Computed values

We ran rVV10 on the point defect Cl_S in HfSn3S2Se6 (No. 10) (substituted fraction x = 1/4) and found that its substitution energy E_sub is -1.00 eV. When Zr substituting for Nb in Ba3SrNb2O9 (P-3m1) (1 in 4) is calculated with r2SCAN+D3(BJ)-ATM, the substitution energy E_sub is 1.18 eV. We ran PET-OMAD-S (machine-learned potential) on the point defect As_Te (site 4 of 4) in NbMo2ReTe8 (No. 25) (substituted fraction x = 1/32) (remark: doubtful: it includes the strain energy of another functional's geometry) and found that its substitution energy E_sub is 0.47 eV. When the point defect Ti_Mo in V7Mo (No. 166) (substituted fraction x = 1/4) is calculated with MS-PBEl (remark: doubtful: it includes the strain energy of another functional's geometry), the substitution energy E_sub is 0.57 eV. When the point defect Ge_Bi in Cs2Sr2AsBi (No. 99) (substituted fraction x = 1/4) is calculated with vdW-DF-cx (remark: doubtful: it includes the strain energy of another functional's geometry), the substitution energy E_sub is 1.79 eV. When the point defect Cd_Ga in LaYPd5Ga2 (No. 123) (substituted fraction x = 1/8) is calculated with HSE06, the substitution energy E_sub is 1.39 eV. When Mg substituting for Ca in CaCu2O3 (Pmmn) (1 in 8) is calculated with SevenNet-0 (machine-learned potential), the substitution energy E_sub is 0.95 eV. We ran PBEsol on the point defect Al_Ge (site 6 of 8) in Ge4Si3 (No. 8) (substituted fraction x = 1/24) (remark: doubtful) and found that its substitution energy E_sub is 0.37 eV. When the point defect Bi_Y (site 2 of 2) in Y3SnTe2 (No. 12) (substituted fraction x = 1/15) is calculated with LDA (remark: doubtful: it includes the strain energy of another functional's geometry), the substitution energy E_sub is 2.76 eV. We ran r2SCAN on the point defect Lu_Y (6-fold site) in Y3CuO6 (No. 2) (substituted fraction x = 1/9) and found that its substitution energy E_sub is 0.10 eV. We ran optB88-vdW on the point defect Zr_Nb (14-fold site) in Nb4W2Mo3 (No. 164) (substituted fraction x = 1/16) (remark: doubtful: it includes the strain energy of another functional's geometry) and found that its substitution energy E_sub is 0.32 eV. We ran BEEF-vdW on the point defect Be_Al (site 2 of 4) in Al7P2As5 (No. 119) (substituted fraction x = 1/14) (remark: doubtful: it includes the strain energy of another functional's geometry) and found that its substitution energy E_sub is 1.50 eV.